Simulation summary

Q: What does HISS give for CaCd2ZnS4 (R3m)?
A: The electron band mass is 0.22 m₀.

Task: estimate the PBEsol result for tetragonal Sc6Co3NiZn2 (#107).
Answer: volume 15.8 Å3/atom

Task: estimate the r²SCAN+D3(BJ) result for rhombohedral SrHfO3 (#148) (remark: doubtful: it includes the strain energy of another functional's geometry).
Answer: heat of formation -3.61 eV atom⁻¹
As measured, SrHfO3 (Pnma) has a formation enthalpy of -426.26 kcal/mol (298 K).

Task: estimate the LAK result for orthorhombic AlRuGa (#47).
Answer: near-Fermi-level density of states (DOS, window half-width ≈ 0.2 eV) 0.343 states/eV per atom and mean Fermi velocity ⟨vF⟩ 8.372 10⁵ m/s

Q: What does PET-OMat-S (machine-learned potential) give for rhombohedral Li4CaN2 (#166)?
A: The volume is 12.3 Å3/atom.

Q: What does mBEEF give for orthorhombic ordered Mg0.5Cd0.25Hg0.25S0.5Se0.5 (#25)?
A: The mixing enthalpy with respect to Pmm2 Cd3HgS2Se2 and Pmm2 Mg3HgS2Se2 is 1.453 meV atom⁻¹.

Task: estimate the LDA result for monoclinic ordered Si0.25Ge0.75O2 (#10).
Answer: calculated smallest valence-to-conduction band gap at the same k-point 2.127 eV

Q: What does r²SCAN give for monoclinic K2CdSnS3Se (#8)?
A: The volume is 29.0 Å3/atom.

Task: estimate the r²SCAN result for MgAg2GeSe4 (I-4).
Answer: calculated density 5.049 g/cm3, mean nearest-neighbour (NN) spacing 2.473 Å, lattice parameter a 6.027 Å, unit-cell parameter c 11.38 Å and average of the 2 shortest interatomic distances from the Se site 2.475 Å

Task: estimate the PET-OMat-S (machine-learned potential) result for orthorhombic LaAuZn2Si (#44).
Answer: Voigt–Reuss–Hill shear modulus 42.51 GPa, Young's modulus (Voigt–Reuss–Hill average) 109.6 GPa, isotropic Poisson ratio (VRH) 0.289, longitudinal wave velocity of the polycrystalline aggregate 4.146 km/s, transverse elastic wave velocity in the polycrystal 2.257 km/s and elastic-constant Debye temperature TD 277.6 K

Task: estimate the PBEsol result for triclinic In2SnTe4S (#1).
Answer: electron band mass 0.12 m₀

Task: estimate the PBEsol result for cubic Pt3Cd (#221) (lattice parameters set to Pt3Ag values) (remark: doubtful: differences from other cells or methods may come from unequal k-meshes, smearings or other settings).
Answer: wavenumber of the lowest-lying optical phonon at the Brillouin zone centre (negative if imaginary) 125.5 1/cm

Q: What does r²SCAN give for orthorhombic HfTi2N2 (#71) (at a pressure of 10 GPa)?
A: The volume is 11.8 Å3/atom.

Q: What does LDA give for rhombohedral Zn3In2O6 (#160) ((0001) plane strained biaxially by +1.5%)?
A: The volume is 12.7 Å3/atom.

Task: estimate the PBEsol result for rhombohedral ordered In0.6Ga0.2Al0.2P (#160).
Answer: heat of formation -0.29 eV atom⁻¹

Q: What does LDA give for tetragonal FeGa2Se4 (#121)?
A: The net spin moment is 0.00 μB/atom.